## rhombohedral Y2Ta3C5 (R-3m)
PBE results
E_form: -0.53 eV atom⁻¹

## Ca2ScCAs (P4/mmm)
r2SCAN results
crystallographic density D_x: 3.34 g/cm^3
crystal binding energy relative to isolated atoms: 4.40 eV atom⁻¹
Fermi-level density of states: 0.083 per eV per atom